First-principles data

Crystal; Case; Method; Remark; E_vac(modified) − E_vac(unmodified), each relative to the potential deep in the slab [eV]
Si0.5Ge0.5(100)-(2×1), with one H on each dimer atom, after replacing 0.8 H per nm² by I; 1.23 nm² cell; RPBE//r2SCAN+rVV10; "one random arrangement of the alloy; r2SCAN+rVV10 missed its lab check on level shifts"; 0.28
rearranged variant of OH/a-InGaZnO4 after 5.2 Br-for-OH substitutions per nm²; 1.16 nm² cell; r2SCAN+rVV10; "a rebuilt layer, which a real surface needn't reach; one patch of a glass that a learned potential made"; 0.98
HF-adsorbed bixbyite In2O3(111) (0.6 HF/nm², initially bare); 1.78 nm² cell; HSE06//r2SCAN+rVV10; -; -0.12
initially clean β-Si3N4(10-10) with 4.5 N/nm² replaced by Cl (3 Cl per N); 1.32 nm² cell; RPBE//r2SCAN+rVV10; a rebuilt layer, which a real surface needn't reach; 0.14
HBr-adsorbed β-Ga2O3(010) (rearranged, initially clean, 0.7 molecules/nm²); 1.37 nm² cell; HSE06//r2SCAN+rVV10; -; -0.29
F-substituted m-ZrO2(-111), initially bare, with 5.3 O per nm² removed and 2 F added for each; 1.33 nm² cell; RPBE//r2SCAN+rVV10; -; 1.78
initially bare monoclinic HfO2(-111), after replacing 3.1 O per nm² by 2 Br each; 1.31 nm² cell; rev-vdW-DF2//r2SCAN+rVV10; -; 0.98
Cl-passivated Si(111) slab, one Cl per top Si atom, with 5.2 Cl per square nanometre adsorbed on it; 1.15 nm² cell; HSE06//r2SCAN+rVV10; "a rebuilt layer, which a real surface needn't reach; r2SCAN+rVV10 missed its lab check on level shifts"; 0.08
initially bare Ge(100), with buckled dimers (p(2×2)), after adsorbing 3.1 HF per nm²; 1.28 nm² cell; RPBE//r2SCAN+rVV10; r2SCAN+rVV10 missed its lab check on level shifts; 1.04
hydroxylated anatase TiO2(001) with a terminal OH coverage of 4.7 per nm², in which 4.7 OH per nm² have been replaced by Br; 1.28 nm² cell; HSE06//r2SCAN+rVV10; -; 0.64
α-cristobalite SiO2(101) with 4.9 Q3 silanols per nm² before adsorption, after taking up 4.9 HCl per nm²; 1.63 nm² cell; RPBE//r2SCAN+rVV10; -; 1.03
initially bare MgO(100), after replacing 5.7 O per nm² by 2 F each; 1.41 nm² cell; HSE06//r2SCAN+rVV10; a rebuilt layer, which a real surface needn't reach; -0.11
initially clean w-ZnO(10-10) with 8.9 nm⁻² O exchanged for S; 1.34 nm² cell; r2SCAN+rVV10; a rebuilt layer, which a real surface needn't reach; 0.73
hydroxylated α-Al2O3(0001), with 15.3 bridging OH per nm², after replacing 10.2 OH per nm² by F; 1.37 nm² cell; r2SCAN+rVV10; -; 2.56
F adsorbed on clean diamond C(100)-2×1 with unbuckled dimers, 11.9 atoms/nm²; 1.01 nm² cell; RPBE//r2SCAN+rVV10; "r2SCAN+rVV10 missed its lab check on level shifts; r2SCAN+rVV10's magnetism here may be an artefact"; 1.15
AlN(10-10), with one F on each top Al and one H on each top N, after replacing 1.1 N per nm² by 3 F each; 0.93 nm² cell; rev-vdW-DF2//r2SCAN+rVV10; a rebuilt layer, which a real surface needn't reach; 0.35